DFT results

r2SCAN predicts that Sc2IrSi2 [P4/mbm] has a plasma frequency of 3.35 eV, a rms Fermi velocity of 3.53 ×10⁵ m/s, a resistivity times mean free path of 16.0 ×10⁻¹⁶ Ω m², a lowest plasma frequency of 2.91 eV, a highest plasma frequency of 4.10 eV and a resistivity times mean free path along best axis of 10.8 ×10⁻¹⁶ Ω m². r2SCAN gives TiNb₂Pd [P4mm, tetragonal] a plasma frequency of 4.41 eV, a rms Fermi velocity of 3.99 ×10⁵ m/s, a resistivity times mean free path of 10.8 ×10⁻¹⁶ Ω m², a lowest plasma frequency of 3.37 eV, a highest plasma frequency of 4.85 eV and a resistivity times mean free path along best axis of 9.11 ×10⁻¹⁶ Ω m².